Crystal; Space group; Theory; Result
SrCuScSe3; Cmcm; an independent-particle absorption spectrum (r2SCAN, shifted to HSE06's gap); "high-frequency dielectric constant ε∞ in the independent-particle approximation 7.26; independent-particle birefringence Δn in the long-wavelength limit 0.151; zero-frequency IPA refractive index n(0) 2.69; polarization-dependent absorption edge shift 0.72 eV; theoretical absorption onset relative to the band gap 0.35 eV"
hexagonal Na3Sb; P63/mmc; r2SCAN+rVV10; "highest hole effective mass in any crystal direction 3.87 m₀; splitting between the top two valence bands at the VBM 0.00 eV; closest approach in energy of the next band to the lowest conduction band in the vicinity of the CBM 1.49 eV; smallest energy separation to the next band among states near the valence band maximum 0.00 eV; splitting between the spin-up and spin-down conduction band minima 0.00 eV; energy separation between the VBM and the opposite-spin valence band edge 0.00 eV"